| Compound | Space group | Functional | ρ_calc [g cm⁻³] | Atomization energy per atom [eV/atom] |
|---|---|---|---|---|
| AuAlSiSe4 | I-4 | r2SCAN meta-GGA | 5.40 | 3.66 |
| Zn2AlSbSe2 | No. 31 | r2SCAN+rVV10 | 4.93 | 3.16 |